Calculations on a neutral V_Al center (site 2 of 4) in Al4HfZrC5 (R3m, no. 160) (33-atom supercell, elemental reference states) with GGA-PBE yield a defect formation enthalpy ΔHf of 6.08 eV.
Calculations on a neutral Si vacancy (site 1 of 4) in PbGeSi4 (P3m1) (24-atom cell, from the pure elements) with GGA-PBE yield a defect formation enthalpy ΔHf of 2.02 eV.
Calculations on a neutral V_Mg center in C15b Laves phase MgCu4Sn (24-atom supercell, elemental reference states) with GGA-PBEsol yield a defect formation enthalpy ΔHf of 1.82 eV.
With PBE+D3(BJ), we obtain for a neutral Ta vacancy (site 2 of 2) in Ta2WMoS8 (Pmm2) (24-atom cell, from the pure elements) a defect formation enthalpy ΔHf of 6.67 eV.
With MS2, we obtain for a neutral Au_i center in ScAu3 (P63/mmc, no. 194) (24-atom host supercell, Sc-rich regime) (remark: doubtful: it includes the strain energy of another functional's geometry) a defect formation enthalpy ΔHf of 2.31 eV.
Calculations on a neutral Ge vacancy (site 5 of 6) in Ge3Si (P3m1) (32-atom cell, Ge-rich) with r²SCAN (remark: doubtful: it includes the strain energy of another functional's geometry) yield a defect formation enthalpy ΔHf of 2.89 eV.
Calculations on a neutral S-on-Se antisite (next to 3 Sc) in ScVS2Se2 (P3m1) (24-atom cell, from the pure elements) with r2SCAN+rVV10 (remark: doubtful: it includes the strain energy of another functional's geometry) yield a defect formation enthalpy ΔHf of -0.02 eV.
With GGA-PBEsol, we obtain for a neutral V_Zn center in CdZnS2 (P3m1, no. 156) (36-atom supercell, elemental reference states) (remark: doubtful) a defect formation enthalpy ΔHf of 3.96 eV.
Calculations on a neutral V_W center (8-fold site) in NbW3 (Cmmm, no. 65) (36-atom host supercell, W-rich regime) with r²SCAN yield a defect formation enthalpy ΔHf of 4.17 eV.
With PET-MAD-S 1.6 (machine-learned potential), we obtain for a neutral S_i center in ZrSnS3Se (P3m1, no. 156) (24-atom supercell, elemental reference states) (remark: doubtful: it includes the strain energy of another functional's geometry) a defect formation enthalpy ΔHf of 1.24 eV.
With GGA-PBE, we obtain for a neutral As_i center in In3Ga3PAs5 (P3m1, no. 156) (36-atom supercell, elemental reference states) (remark: doubtful) a defect formation enthalpy ΔHf of 2.52 eV.
With GGA-PBEsol, we obtain for a neutral V_S center (site 3 of 3) in Cd3ZnS3Se (P3m1, no. 156) (32-atom supercell, elemental reference states) a defect formation enthalpy ΔHf of 3.00 eV.
Calculations on a neutral V_In center (site 1 of 2) in In2GaAlP4 (I-4, no. 82) (32-atom supercell, elemental reference states) with MACE-MPA-0+D3(BJ) (machine-learned potential) yield a defect formation enthalpy ΔHf of 2.86 eV.
With PET-MAD-S 1.6 (machine-learned potential), we obtain for a neutral V_Si center (5-fold site) in LaIrSi3 (I4mm, no. 107) (25-atom supercell, elemental reference states) a defect formation enthalpy ΔHf of 1.82 eV.
With GGA-PBE, we obtain for a neutral V_Cl center (10-fold site) in KLaCl4 (R-3m, no. 166) (24-atom supercell, elemental reference states) a defect formation enthalpy ΔHf of 3.71 eV.
Calculations on a neutral Mo_Se center (site 2 of 2) in Mo2S2TeSe (P3m1, no. 156) (36-atom supercell, elemental reference states) with MACE-MPA-0 (machine-learned potential) (remark: doubtful: it includes the strain energy of another functional's geometry) yield a defect formation enthalpy ΔHf of 3.84 eV.